Computed values

formula & space group & case & method & remark & result \\
\hline
Sn3NiGe8Te12 & P1 & - & r2SCAN+rVV10 & - & calculated bandgap 0.00 eV \\
Ni9Zn2O13 & C2/m & - & DFT (r2SCAN) & the magnetic order is undecided & maximum on-site magnetic moment 1.60 Bohr magnetons; spontaneous magnetization 0.00 T; magnitude of the spin polarisation of the Fermi-level density of states 0.00 %; energetic preference for ferromagnetism over the lowest-lying alternative ordering -56 meV per magnetic atom \\
Ir2Ba3O9 & R-3c & - & hybrid DFT (HSE06) & - & calculated bandgap 2.35 eV \\
(2 0 -1)-oriented Rh2Sc3Y2 surface & C2/m & - & DFT-PBEsol & - & specific surface energy 1.20 J/m2 \\
Al16Pt7Hf6 & Fm-3m & - & DFT (r2SCAN) & - & modulus of rigidity 91 GPa; Young's modulus E 230 GPa \\
CoFeSi & P-3m1 & - & DFT (r2SCAN) & - & D_calc 7.41 g/cm³; energy relative to competing phases 38 meV per atom; cohesive energy (E_coh) 5.04 eV/atom; density of states at the Fermi energy 0.21 per eV per atom \\
CuSbTe & C2/m & - & r2SCAN+rVV10 & - & D_calc 6.19 g/cm³; energy relative to competing phases 99 meV per atom; cohesive energy (E_coh) 3.10 eV/atom \\
Hf4ON & P21/c & - & DFT (r2SCAN) & - & net magnetic moment μ 0.00 μB/atom \\
Zn3AuSr4 & Pmm2 & - & DFT (r2SCAN) & - & D_calc 5.00 g/cm³; energy relative to competing phases 5 meV per atom; cohesive energy (E_coh) 2.24 eV/atom; density of states at the Fermi energy 0.75 per eV per atom \\
Fe4Y3GdO12 & Pm & - & r2SCAN+U & - & heat of formation -2.86 eV/atom \\
Mo6AlGe & P-4m2 & - & DFT (r2SCAN) & - & K0 244 GPa \\
AlGa2AsTe3 & P1 & - & DFT (r2SCAN) & - & D_calc 5.09 g/cm³; energy relative to competing phases 42 meV per atom; cohesive energy (E_coh) 3.14 eV/atom \\
(2 1 0)-oriented luzonite-type In0.25Ga0.75P surface & - & - & DFT (r2SCAN) & may be polar & specific surface energy 1.08 J/m2 \\
NiSr15Ge16O48 & Imm2 & - & r2SCANh & - & cell volume per atom 10.9 Å³ per atom \\
TiAgF6 & P-1 & - & DFT (r2SCAN) & - & maximum on-site magnetic moment 0.61 Bohr magnetons; spontaneous magnetization 0.00 T; energetic preference for ferromagnetism over the lowest-lying alternative ordering -5 meV per magnetic atom \\
Mg3ZnV16O36 & P1 & - & r2SCAN+U & the magnetic order is undecided & net magnetic moment μ 0.00 μB/atom \\
InLa2Te & R-3m & - & r2SCAN+rVV10 & - & net magnetic moment μ 0.00 μB/atom \\
(0 1 0)-oriented Zr8Mg surface & Cmcm & - & DFT-PBEsol & - & WF 3.72 eV \\
(2 0 1)-oriented Co7Fe3 surface & C2/m & - & DFT (r2SCAN) & - & WF 4.39 eV \\
(1 0 1)-oriented In3Fe surface & P42/mnm & non-spin-polarized & DFT (LDA) & may be polar & specific surface energy 1.21 J/m2 \\
LiNbO3-type ZnSnO3 & R3c & - & DFT (r2SCAN) & - & ionisation energy of a hydrogen-like donor 15.8 meV; hydrogenic donor radius 29.8 Å; effective static dielectric constant seen by a point charge 15.3 \\
ordered Mg0.75Cd0.25Se & P-43m & Ni_i center & r2SCAN+rVV10 & - & Eb of one added Ni atom -2.09 eV; relaxation volume of one Ni interstitial 7.1 Å^3; ΔM_tot of the cell on adding one Ni atom 0.00 Bohr magnetons \\
GaSiS3 & P-31m & - & r2SCAN+rVV10 & - & K0 41 GPa \\
Tl2Cu2Hf3Se8 & C2/m & - & DD-r2SCANH with spin-orbit coupling & - & calculated bandgap 1.29 eV \\